Calculated properties

ScBN2 (Cm) was studied in r2SCAN+D3(BJ)+SOC, where its average DOS within approximately ±0.4 eV of the Fermi level equals 0.097 states/eV per atom.

TaPO (P2_1/c) was studied in DFT-PBEsol (remark: doubtful: it relaxed to a cell whose proportions differ from the given one's by over 8%), where its average DOS within approximately ±0.4 eV of the Fermi level equals 0.381 states/eV per atom.

Within optB88-vdW, ZrTa3Si2 (Pmc2_1) ((001) in-plane biaxial strain of +1.5%) is found to have an average DOS within approximately ±0.4 eV of the Fermi level of 0.610 states/eV per atom.

Ta4Co7Cu (C2/m) was studied in DFT-PBEsol, where its average DOS within approximately ±0.4 eV of the Fermi level equals 1.347 states/eV per atom.